Calculated properties

crystal & space group & system & theory & result \\
\hline
InP (indium phosphide) & #216 & P knock-on, bonded to 4 In, 144-atom cell at 0 K, kicked along [-0.08 -1 -0.75], 33° from pointing at a bonded neighbour, on a line that passes 0.7 Å from the P atom 4.1 Å ahead & r2SCAN molecular dynamics & peak kinetic energy of the most energetic secondary recoil for a primary recoil of 17.2 eV 2.7 eV \\
BN & - & recoiling B atom, hexagonal BN structure, bonded to 3 N, 192-atom cell at 0 K, at r2SCAN+rVV10's lattice, kicked about 3° off [11-20], 33° from pointing at a bonded neighbour, on a line that passes 0.1 Å from the B atom 2.5 Å ahead & r2SCAN molecular dynamics & peak kinetic energy of the most energetic secondary recoil for a primary recoil of 88.7 eV 36.3 eV \\
SiC & #186 & C knock-on, 4H polytype, on one of the polytype's inequivalent sites, bonded to 4 Si, 192-atom cell at 0 K, kicked about 3° off [0001], 68° from pointing at a bonded neighbour, on a line that passes 0.2 Å from the Si atom 3.1 Å ahead & r2SCAN molecular dynamics & peak kinetic energy of the most energetic secondary recoil for a primary recoil of 97.2 eV 55.8 eV; peak kinetic energy of the most energetic secondary recoil for a primary recoil of 106 eV 61.1 eV \\
AlAs (aluminum arsenide) & #216 & Al knock-on, bonded to 4 As, 144-atom cell at 0 K, kicked along [1 1 0.17], 28° from pointing at a bonded neighbour, on a line that passes 0.5 Å from the Al atom 4.0 Å ahead & r2SCAN molecular dynamics & peak kinetic energy of the most energetic secondary recoil for a primary recoil of 17.2 eV 4.1 eV \\
Si2N2O & - & recoiling Si atom, sinoite structure, axes c < b < a, bonded to 3 N and 1 O, 200-atom cell at 0 K, kicked about 3° off the line of one of its bonds, towards that neighbour, 3° from pointing at a bonded neighbour, 97° from the c axis, on a line that passes 0.1 Å from the O atom 1.6 Å ahead & r2SCAN molecular dynamics & peak kinetic energy of the most energetic secondary recoil for a primary recoil of 32.6 eV 18.4 eV; peak kinetic energy of the most energetic secondary recoil for a primary recoil of 35.7 eV 20.6 eV \\
AlSb (aluminum antimonide) & #216 & Sb knock-on, bonded to 4 Al, 144-atom cell at 0 K, kicked along [0.32 -0.48 1], 26° from pointing at a bonded neighbour, on a line that passes 1.2 Å from the Al atom 2.4 Å ahead & r2SCAN molecular dynamics & peak kinetic energy of the most energetic secondary recoil for a primary recoil of 6.91 eV 1.9 eV; peak kinetic energy of the most energetic secondary recoil for a primary recoil of 8.29 eV 2.2 eV; peak kinetic energy of the most energetic secondary recoil for a primary recoil of 9.95 eV 2.7 eV; peak kinetic energy of the most energetic secondary recoil for a primary recoil of 11.9 eV 3.3 eV; peak kinetic energy of the most energetic secondary recoil for a primary recoil of 13.1 eV 3.6 eV; peak kinetic energy of the most energetic secondary recoil for a primary recoil of 14.3 eV 3.9 eV \\
GaAs (gallium arsenide) & #216 & As knock-on, bonded to 4 Ga, 144-atom cell at 0 K, kicked about 3° off [110], 33° from pointing at a bonded neighbour, on a line that passes 0.2 Å from the As atom 4.0 Å ahead & r2SCAN molecular dynamics & peak kinetic energy of the most energetic secondary recoil for a primary recoil of 15.7 eV 4.1 eV \\